Simulation summary

Crystal  Theory  Remark  Dissociation energy at 0 K [eV]
gas-phase dissociation ZrCl2(OMe)2⁻ → ZrCl2(OMe)⁻ + OCH3  ωB97M-V//ωB97X-D3(BJ)  not checked against measurements  4.41
gas-phase dissociation YH(vinyl)2⁺ (rearranged) → Y(vinyl)2 + H⁺  ωB97M-V//ωB97X-D3(BJ)  not checked against measurements  11.08
the gas-phase dissociation NiCl2(SMe2)⁻ → NiCl2⁻ + Me2S  ωB97M-V//ωB97X-D3(BJ)  not checked against measurements  0.33
gas-phase dissociation Hf(SiMe3)Cl3⁻ → HfCl3 + SiMe3⁻  ωB97M-V//ωB97X-D3(BJ)  not checked against measurements  2.98